Calculated properties

Ruddlesden-Popper Sr2TiO4 (space group I4/mmm), +1.5% shear strain between [110] and [001] / SOGGA11 / strain energy E<sub>s</sub>: 0.616 meV per atom / shear stress: 0.904 GPa
intermetallic Nb<sub>4</sub>Mo<sub>3</sub>Ru (space group Pmmm, #47), -1% equibiaxial strain in (001) / PET-OMat-S (machine-learned potential) / strain energy E<sub>s</sub>: 3.324 meV per atom / mean in-plane stress (negative in compression): -3.244 GPa
NaB<sub>6</sub>C (space group Amm2, #38), +1% equibiaxial strain in (001) / DFT-r2SCAN / strain energy E<sub>s</sub>: 2.270 meV per atom / mean in-plane stress (negative in compression): 4.565 GPa
In<sub>2</sub>AlN<sub>2</sub>As (space group P3m1, #156), -1% equibiaxial strain in (0001) / GAM (remark: doubtful) / strain energy E<sub>s</sub>: 1.892 meV per atom
ordered AgCl<sub>0.5</sub>I<sub>0.5</sub> (space group P3m1, #156), +1.5% [11-20] uniaxial strain / DFT-PBEsol / strain energy E<sub>s</sub>: 0.293 meV per atom / axial stress under uniaxial loading (tensile positive): 0.235 GPa
GaB<sub>3</sub>N<sub>2</sub>P<sub>2</sub>, nanosheet, uniaxial strain of +2% in the sheet plane, transverse to the shortest primitive vector, no Poisson relaxation / PET-OMat-S (machine-learned potential) / strain energy E<sub>s</sub>: 4.706 meV per atom / 2D uniaxial stress σ (positive in tension): 3.619 N/m
CdSnAsSb (space group Cc, #9), +2% [001] uniaxial strain / DFT-PBEsol / strain energy E<sub>s</sub>: 2.124 meV per atom / axial stress under uniaxial loading (tensile positive): 1.135 GPa
Hf4Fe4Cu2Rh2AlIn3 (space group Fmm2), -1% biaxial strain in the (001) plane / DFT-r2SCAN (remark: doubtful) / strain energy E<sub>s</sub>: 2.021 meV per atom / mean in-plane stress (negative in compression): -2.047 GPa
intermetallic Ta<sub>2</sub>W<sub>3</sub>Mo<sub>2</sub> (space group R-3m, #166), +2% equibiaxial strain in (0001) / EAM (force field) / strain energy E<sub>s</sub>: 18.09 meV per atom / mean in-plane stress (negative in compression): 8.724 GPa
BaCdPt (space group P4/nmm), +2.4% biaxial strain in the (001) plane, other dimensions held / PET-OMAD-S (machine-learned potential) / strain energy E<sub>s</sub>: 9.325 meV per atom / mean in-plane stress (negative in compression): 2.256 GPa
Ba2Ag4In3Ga (space group P-4m2), -0.5% uniaxial strain along [110] / MACE-MPA-0 (machine-learned potential) / strain energy E<sub>s</sub>: 0.049 meV per atom / axial stress under uniaxial loading (tensile positive): -0.113 GPa
Hf<sub>3</sub>Br<sub>2</sub>Cl<sub>4</sub> (space group P3m1, #156), -0.75% equibiaxial strain in (0001) / PET-OMat-S+D3(BJ) (machine-learned potential) / strain energy E<sub>s</sub>: 1.070 meV per atom / mean in-plane stress (negative in compression): -1.070 GPa